DFT results

MnRhSi [P-62m] by r2SCAN -> E_form -0.7 eV per atom
GdAuTl [F-43m] by r2SCAN -> E_form -0.6 eV per atom
NaYCl4 [P-1] by r2SCAN+rVV10 -> E_form -2.5 eV per atom
K2LiScH6 [Fm-3m] by r2SCAN -> E_form -0.4 eV per atom
L12 PdCu3 [Pm-3m] by r2SCAN -> E_form -0.1 eV per atom
K2PdBr2Cl2 [C2] by r2SCAN -> E_form -1.4 eV per atom
Rb3TiCl4F2 [I4/mmm] by r2SCAN+rVV10 -> E_form -2.6 eV per atom
KAuI2 [I4/mcm] by r2SCAN -> E_form -0.9 eV per atom
InHf2NbO8 [P1] by r2SCANh -> E_form -3.1 eV per atom
FeWO4 [P-1] by r2SCAN+U -> E_form -2.0 eV per atom [experimental value: FeWO4 (P2/c): formation enthalpy -1155 kJ/mol (298 K)]
Cs4Si5P4S6 [I-4] by r2SCAN+rVV10 -> E_form -0.8 eV per atom
CrV(PO4)2F2 [P-1] by r2SCAN+U -> E_form -2.5 eV per atom
Ba5SnBr6 [C2/m] by r2SCAN+rVV10 -> E_form -2.0 eV per atom
CsHfF5 [P4/mmm] by r2SCAN -> E_form -3.8 eV per atom
BaPdP2 [I4/mmm], NSP calculation by r2SCAN -> E_form -0.8 eV per atom
YRh2Pb [Fm-3m] by PBE -> E_form -0.5 eV per atom
Co4Pt [P63/mmc] by r2SCAN -> E_form 0.0 eV per atom
CsPt2Ga [I-42d] by PBE -> E_form 0.1 eV per atom
Rh2CrSb [I4/mmm] by PBE -> E_form -0.2 eV per atom
Ba4SrCdBi4 [I222] by PBEsol -> E_form -0.8 eV per atom
Cr2ReO6 [P-31m] by r2SCAN -> E_form -2.1 eV per atom
GdPtCu2Zn2 [C2221] by r2SCAN+rVV10 -> E_form -0.5 eV per atom
ScVNi2Sn2 [P-4m2] by PBE -> E_form -0.4 eV per atom
TaOs [Pm-3m] by r2SCAN -> E_form -0.3 eV per atom
La3CrN3 [P63/m] by r2SCAN -> E_form -1.2 eV per atom
KMnH3 [P63/mmc] by HSE06 -> E_form -0.2 eV per atom
Zr3Bi [Pm-3m] by r2SCAN -> E_form -0.2 eV per atom
NaAl2SbTe2 [I-4m2] by HSEsol -> E_form -0.6 eV per atom
AgSnCl7 [C2/m] by r2SCAN+rVV10 -> E_form -0.8 eV per atom
AgAuBr4 [C2/c] by rev-vdW-DF2 -> E_form -0.2 eV per atom
CrVO4 [I41md] by r2SCAN+U -> E_form -2.3 eV per atom
Zr2MnFe3 [R-3m], NSP calculation by r2SCAN -> E_form 0.2 eV per atom